crystal & system & method & remark & intrinsic coercive field from the maximum slope of the switching path, forward [MV/cm] & intrinsic coercive field for backward switching, from the steepest slope of the energy path [MV/cm] \\
\hline
polar orthorhombic (Pca21) HfO2 with Ba on 6.25% of the cation sites and Nb on 12.5% of the cation sites & stress-free, one quasi-random Hf26Nb4Ba2O64 cell, uniform polarization reversal through the tetragonal structure & PBEsol & the same calculation in r2SCAN+rVV10 missed its lab check; real films switch at far lower fields & 12.2 & 13.1 \\